Simulation summary

[vdW-DF2] VPt3Se4Te4 in P3m1, ferromagnetic configuration: net magnetic moment μ = 0.13 μ_B/atom
[DFT-r2SCAN] V5Se4 in I4/m, +4.5% uniaxial strain along [100]: density of states N(E) averaged over approximately EF ± 0.2 eV = 0.700 states/eV per atom, energy relative to the unstrained structure = 11.80 meV/atom, applied uniaxial stress (σ > 0 for tension) = 5.309 GPa
[DFT-HSE06] Ca3Sc2O6 in I4/mmm, fixed Sr3Sc2O6 cell: mean distance to the closest neighbouring atom = 2.132 Å, mean first-shell distance ⟨R⟩ for the Ca site = 2.547 Å
[BEEF-vdW] Cu2SiSe4 in I-42m, (110) in-plane biaxial strain of +2.4%: density of states N(E) averaged over approximately EF ± 0.2 eV = 0.827 states/eV per atom
[PBEsol0] Be2CdSe3 in Cc, fixed Be2ZnSe3 cell: calculated minimum direct band gap = 4.130 eV
[TM] FeCo3B4 in Pmm2: density of states N(E) averaged over approximately EF ± 0.2 eV = 0.398 states/eV per atom, spin polarization near the Fermi level = 8.00 %, largest atomic spin magnetic moment = 0.912 Bohr magnetons
[DFT-HSE06] Ir3NiSi2 in Ibam (remark: doubtful: it includes the strain energy of another functional's geometry): E_form = -0.60 eV atom⁻¹
[WC] Na2MnF6 in P-31m, spins ferromagnetic: largest atomic spin magnetic moment = 2.677 Bohr magnetons